Crystal, System, Method, Remark, Initial-state O 1s binding-energy shift (relative to its element's mean in the defect-free film) [eV], Initial-state O 1s binding-energy shift (relative to the same atom without the defect) [eV]
amorphous InGaZnO4 of low density (5.53 g/cm³), "O atom (bonded to 1 In, 1 Ga and 1 Zn; to 1 In and 2 Ga without the defect; 2.25 Å from the defect) at an O vacancy (charge +2; the missing O was bonded to 1 Ga and 2 Zn; nearest metals Zn at 2.3 Å, Ga at 2.3 Å, Ga at 3.0 Å, Zn at 3.2 Å and Ga at 3.8 Å)", DFT-r2SCAN, "not checked against measurements; a learned potential made the glass; includes a lasting rearrangement of the glass; without the cell's charged background, about 0.2 eV higher per unit of positive charge; with the core hole its sign may differ", 0.34, -0.13